1. tetragonal Zr6WPt (I4/mmm), uniaxial strain ∥ [110]: -1.6%: GAM density of states within about 0.2 eV of the Fermi energy 1.270 states/eV per atom, strain energy 2.451 meV per atom, uniaxial stress (+ tensile, − compressive) -2.113 GPa
2. orthorhombic ordered Sn0.6Si0.4 (Imm2), uniaxial strain ∥ [010]: +1%: r2SCAN+D3(BJ) density of states within about 0.2 eV of the Fermi energy 0.037 states/eV per atom
3. LaCuIn2Si (Imm2): r2SCAN density of states within about 0.2 eV of the Fermi energy 0.446 states/eV per atom
4. orthorhombic Ca2RhNiZn (Imm2), pressurized to 6 GPa: r2SCAN+rVV10 density of states within about 0.2 eV of the Fermi energy 0.390 states/eV per atom
5. rhombohedral InGa3BSb5 (R3m): LDA density of states within about 0.2 eV of the Fermi energy 0.071 states/eV per atom
6. tetragonal Mo3Sn (P4/mmm): HSE06 density of states within about 0.2 eV of the Fermi energy 0.690 states/eV per atom, ⟨v_F⟩ 4.679 10⁵ m/s
7. tetragonal CaCu2P2 (I4/mmm): PBEsol density of states within about 0.2 eV of the Fermi energy 0.343 states/eV per atom
8. tetragonal Ir2MgAl (P4/mmm): BLYP density of states within about 0.2 eV of the Fermi energy 0.281 states/eV per atom, ⟨v_F⟩ 8.476 10⁵ m/s
9. Sc4PdNi2Cu (R-3m), +1% biaxial strain in the (10-10) plane: GAM density of states within about 0.2 eV of the Fermi energy 0.762 states/eV per atom, strain energy 1.514 meV per atom, half-trace of the in-plane stress tensor (compression negative) 1.616 GPa
10. TaRu3Ge2 (P4/mmm), -1.6% uniaxial strain along [001]: LDA density of states within about 0.2 eV of the Fermi energy 0.538 states/eV per atom
11. cubic MnCo (Pm-3m), +2.4% isotropic strain within the (110) plane: r2SCAN density of states within about 0.2 eV of the Fermi energy 0.784 states/eV per atom, ⟨v_F⟩ 3.484 10⁵ m/s, spin polarization near the Fermi level 79.91 %, maximum spin magnetic moment on a single atom 3.134 μ_B, strain energy 15.45 meV per atom, half-trace of the in-plane stress tensor (compression negative) 8.583 GPa
12. tetragonal Sb3S2 (I4/mmm): r2SCAN+rVV10 density of states within about 0.2 eV of the Fermi energy 0.342 states/eV per atom